Computed values

We ran r2SCAN on orthorhombic Pt2ScZr [Cmcm] and found that its calculated VBM–CBM gap is 0.00 eV.
We ran HSE06 on orthorhombic Cd2FSb5Sr5 [Cmcm] and found that its calculated VBM–CBM gap is 0.00 eV.
We ran HSE06 on MnPuCl6 [C2/m] and found that its calculated VBM–CBM gap is 1.81 eV.
We ran HSE06 on orthorhombic Ba2MnSbSe5 [Cmc21] and found that its calculated VBM–CBM gap is 0.00 eV.